Calculated properties

A surface Si atom (bonded to 3 Si, and to F of the adsorbate; level with the adsorbate-free surface's top heavy atom) beside reacted NF3 (split into F2HN (with H from the slab, with no bond to the surface) and F (on Si)) on H–Si(110) (one Si–H bond per top-layer atom) (surface concentration Γ = 0.80 nm⁻²) was studied in r2SCAN+rVV10 (remark: other products may be lower), where its minimum Si–Si bond length equals 2.34 angstrom, its max. Si-Si bond distance equals 2.35 angstrom and its silicon–fluorine bond distance to the adsorbate equals 1.64 angstrom.